Simulation summary

Compound  Symmetry  System  Theory  Result
(010) double perovskite MgLa₂PtO₆ surface  -  slab thickness = 11.3 Å  r2SCAN+D3(BJ)-ATM  surface energy per unit area 1.78 J m⁻²
Nb₄WCr₃N₄  Amm2  V(N)⁰ defect (site 3 of 3), 24-atom supercell  DFT-r2SCAN  mean radial shift ⟨Δr⟩ of the defect's first neighbours (negative if inward) -0.006 Å; maximum displacement of a host atom from its unrelaxed position 0.063 Å